Simulation summary

## tetragonal barium tungsten oxide
r²SCAN results
isotropic shear modulus: 26.2 GPa
isotropic Young's modulus: 69.1 GPa
isotropic Poisson's ratio: 0.318
elastic constant C11: 98.9 GPa
elastic constant C12: 57.4 GPa
elastic constant C13: 44.2 GPa